Calculated properties

HSE06@PBE gives tetragonal CdTe2Zn (space group I-42d, no. 122) a calculated band gap of 1.65 eV.
HSE06 gives cubic Cd2O6SiTi (space group Fm-3m, no. 225) a calculated band gap of 2.08 eV.
HSE06@PBE gives tetragonal O6SnSr2Zr (space group P4/m, no. 83) a calculated band gap of 5.18 eV.
GGA-PBE predicts that tetragonal O3SrZr (space group P4mm, no. 99) (keeping the SrTiO3 lattice) has a calculated band gap of 3.64 eV.
GGA-PBEsol predicts that orthorhombic CO8Si2Sn (space group Imm2, no. 44) (at 5 GPa) has a calculated band gap of 2.78 eV.
PBEsol0 gives SnGeS2 (space group Pmn21) (remark: doubtful: the k-points may have missed a band edge, or a crossing of bands) a calculated band gap of 1.84 eV.
PBE0@PBE gives Li4TaBiNb2O12 (space group R3) (+3% uniaxial strain along [0001], other dimensions held) a calculated band gap of 4.03 eV.
LDA predicts that rock-salt MgS (space group Fm-3m) (+2% biaxial strain in the (001) plane) has a calculated band gap of 2.47 eV.
GW (G0W0 from PBE) gives orthorhombic GeO4Ti (space group Cmmm, no. 65) (-0.5% (010) biaxial strain) a calculated band gap of 2.93 eV.
r²SCAN gives triclinic Ge3N16Si6Sn3 (space group P1, no. 1) (ε_biax = -2.25% in the (010) plane, all other strains zero) a calculated band gap of 3.44 eV.
r²SCAN predicts that cubic GeTe (space group Fm-3m) has a calculated band gap of 0.19 eV. In the lab, GeTe (R3m) shows an optical gap of 0.5 eV.
GGA-PBE gives tetragonal O8Ti3Zr (space group P-4m2, no. 115) (under uniaxial strain of +3% in the [001] direction, other dimensions fixed) a calculated band gap of 2.14 eV.